First-principles data

Crystal, Case, Functional, Remark, Result
"P-doped Mo(110) (one substitutional dopant, site 4.4 Å below the surface)", -, BEEF-vdW on rescaled rev-vdW-DF2 geometries, the same calculation in rev-vdW-DF2 missed its lab check on pure metals, "substitution energy of P for Mo (P referenced to gas-phase PH3 minus 3/2 H2, Mo to solid Mo) -0.05 eV"
one tin atom incorporated on the molybdenum sublattice of Mo3Si at 2.4 Å below the silicon-terminated (110) face, -, BEEF-vdW on rescaled rev-vdW-DF2 geometries, "the same calculation in rev-vdW-DF2 missed its lab check on pure metals; metastable, as a structure with a displaced host atom lies lower", "Sn-for-Mo substitution energy vs. α-Sn(s) and Mo(s) 2.87 eV; impurity segregation energy, E(this site) − E(same site type 4.1 Å deep) -0.03 eV"
I in place of one N atom 2.4 Å below the N-terminated ε-TaN(10-11) surface, -, RPBE on rescaled rev-vdW-DF2 geometries, "the same calculation in rev-vdW-DF2 missed its lab check on pure metals; metastable, as the impurity lies over 1 eV lower away from the site", "substitution energy (I taken from gaseous HI minus ½ H2, N returned to gaseous NH3 minus 3/2 H2) 9.98 eV; impurity segregation energy, E(this site) − E(same site type 4.8 Å deep) -0.43 eV"
one gallium atom incorporated on the silicon sublattice in the outermost plane of the silicon-terminated (111) face of CoSi2, -, RPBE on rescaled rev-vdW-DF2 geometries, the same calculation in rev-vdW-DF2 missed its lab check on pure metals; the thin clean slab is slightly more stable with its upper planes slid, "substitution energy of Ga for Si (Ga referenced to gas-phase GaH3 minus 3/2 H2, Si to solid Si) -0.91 eV; impurity segregation energy, E(this site) − E(same site type 6.1 Å deep) -0.42 eV"
"I-doped Ti(0001) (one substitutional dopant, site 4.5 Å below the surface)", -, BEEF-vdW on rescaled rev-vdW-DF2 geometries, "the same calculation in rev-vdW-DF2 missed its lab check on pure metals; magnetic, but relaxed without spin", "substitution energy ΔE_sub (I source: HI gas minus 0.5 H2, Ti sink: solid Ti) 0.69 eV"
single Ru-for-Al substitution in the surface plane of Al3Sc(111) with mixed Al/Sc termination, Ru moves off-site on relaxation, RPBE on rescaled rev-vdW-DF2 geometries, the same calculation in rev-vdW-DF2 missed its lab check on pure metals, "E_sub (Ru replacing Al, solid Ru and Al as references) 0.13 eV; impurity segregation energy, E(this site) − E(same site type 4.9 Å deep) 0.31 eV"
O in place of one Si atom in the top plane of the Si-terminated ZrSi2(021) surface, "axes c < a < b, O relaxes off the site", rev-vdW-DF2, this method missed its lab check on pure metals, "O-for-Si substitutional energy with μ(O) = E(H2O, gas) − E(H2, gas) and μ(Si) = E(solid Si) per atom -1.03 eV; impurity segregation energy, E(this site) − E(same site type 5.6 Å deep) -2.28 eV"
"N-doped Rh(111) (one substitutional dopant, site 2.2 Å below the surface)", N moves off-site on relaxation, rev-vdW-DF2, this method missed its lab check on pure metals, "substitution energy of N for Rh (N referenced to gas-phase NH3 minus 3/2 H2, Rh to solid Rh) 3.00 eV; impurity segregation energy, E(this site) − E(same site type 4.3 Å deep) -0.72 eV"
"Cu-doped Pd(111) (one substitutional dopant, site 4.5 Å below the surface)", -, BEEF-vdW on rescaled rev-vdW-DF2 geometries, the same calculation in rev-vdW-DF2 missed its lab check on pure metals, "E_sub (Cu replacing Pd, solid Cu and Pd as references) -0.27 eV"
one tungsten atom incorporated on the aluminum sublattice of RhAl at 4.3 Å below the Al/Rh-terminated (110) face, -, BEEF-vdW on rescaled rev-vdW-DF2 geometries, the same calculation in rev-vdW-DF2 missed its lab check on pure metals, "E_sub (W replacing Al, solid W and Al as references) 3.39 eV"
N in place of one Si atom 0.4 Å below the Si-terminated TaSi2(10-12) surface, N relaxes off the site, BEEF-vdW on rescaled rev-vdW-DF2 geometries, the same calculation in rev-vdW-DF2 missed its lab check on pure metals, "substitution energy of N for Si (N referenced to gas-phase NH3 minus 3/2 H2, Si to solid Si) 0.99 eV; impurity segregation energy, E(this site) − E(same site type 4.2 Å deep) -2.22 eV"
substitutional Mn at a lattice site 4.6 Å below the stepped Ir(211) surface, -, BEEF-vdW on rescaled rev-vdW-DF2 geometries, the same calculation in rev-vdW-DF2 missed its lab check on pure metals, ΔE_subst with atomic Mn(g) as source and Ir(s) as sink -3.91 eV
one W-for-Si substitution 2.5 Å deep in tetragonal WSi2(112) with Si termination, -, BEEF-vdW on rescaled rev-vdW-DF2 geometries, the same calculation in rev-vdW-DF2 missed its lab check on pure metals, "E_sub (W replacing Si, solid W and Si as references) 2.01 eV; impurity segregation energy, E(this site) − E(same site type 4.4 Å deep) -0.32 eV"
Al-terminated Al3Ta(110) slab with H substituted at one Al site 4.0 Å below the surface, "H sits at the side of the vacancy, whose formation is included", r2SCAN+rVV10 on rescaled rev-vdW-DF2 geometries, the same calculation in rev-vdW-DF2 missed its lab check on pure metals, "substitution energy (H taken from gaseous ½ H2, Al returned to solid Al) 1.96 eV"
Pt in place of one Si atom in the top plane of the Si/Ti-terminated C54-TiSi2(131) surface, "shortest axis a, longest axis c", BEEF-vdW on rescaled rev-vdW-DF2 geometries, the same calculation in rev-vdW-DF2 missed its lab check on pure metals, "E_sub (Pt replacing Si, solid Pt and Si as references) -0.11 eV; impurity segregation energy, E(this site) − E(same site type 4.6 Å deep) -0.99 eV"
Rh on Ru's site in amorphous Ru46W28N26, mean over sites, RPBE on r2SCAN geometries, not checked against measurements; a learned potential made the glass; only 2 sites gave a value, E_f of the substitutional defect relative to bulk Rh and bulk Ru -0.03 eV
Ru_Si defect in the first atomic layer of Si-terminated t-MoSi2(112), Ru moves off-site on relaxation, RPBE on rescaled rev-vdW-DF2 geometries, the same calculation in rev-vdW-DF2 missed its lab check on pure metals, "E_sub (Ru replacing Si, solid Ru and Si as references) 1.26 eV; impurity segregation energy, E(this site) − E(same site type 4.4 Å deep) -1.16 eV"
substitutional Ru on one Al site 2.3 Å below the Al-terminated θ-CuAl2(001) surface, -, rev-vdW-DF2, this method missed its lab check on pure metals, "E_sub (Ru replacing Al, solid Ru and Al as references) -0.04 eV; impurity segregation energy, E(this site) − E(same site type 4.7 Å deep) 0.05 eV"
Ir on W's site in amorphous W50Si20N30, mean over sites, RPBE on r2SCAN geometries, not checked against measurements; a learned potential made the glass; the glass settled further at some sites, E_f of the substitutional defect relative to bulk Ir and bulk W 0.50 eV
Si in place of one Al atom in the top plane of the Al/Co-terminated CoAl(110) surface, -, r2SCAN+rVV10 on rescaled rev-vdW-DF2 geometries, the same calculation in rev-vdW-DF2 missed its lab check on pure metals; the slab may have a lower magnetic state, "E_sub (Si replacing Al, solid Si and Al as references) -0.39 eV; impurity segregation energy, E(this site) − E(same site type 4.1 Å deep) -0.34 eV"
Pt_Ni defect 0.2 Å beneath the Al/Ni-terminated (110) surface of NiAl, -, RPBE on rescaled rev-vdW-DF2 geometries, the same calculation in rev-vdW-DF2 missed its lab check on pure metals, "Pt-on-Ni substitutional formation energy E_form with chemical potentials from the elemental solids (Ni ferromagnetic) -1.16 eV; impurity segregation energy, E(this site) − E(same site type 4.2 Å deep) -0.63 eV"
substitutional silver on an tantalum site in a-Ta75Si25, mean value over the sites sampled, r²SCAN, not checked against measurements; a learned potential made the glass, E_f of the substitutional defect relative to bulk Ag and bulk Ta 1.33 eV
Sc-terminated ScSi(010) slab with Ti substituted at one Sc site 4.8 Å below the surface, axes c < a < b, RPBE on rescaled rev-vdW-DF2 geometries, the same calculation in rev-vdW-DF2 missed its lab check on pure metals, "E_sub (Ti replacing Sc, solid Ti and Sc as references) 0.42 eV"
one bromine atom incorporated on the nickel sublattice of NiSi2 at 3.8 Å below the silicon-terminated (111) face, Br moves off-site on relaxation, RPBE on rescaled rev-vdW-DF2 geometries, the same calculation in rev-vdW-DF2 missed its lab check on pure metals, ΔE_sub for μ(Br) = E(HBr gas) − ½ E(H2 gas) and μ(Ni) = E(FM solid Ni) 6.43 eV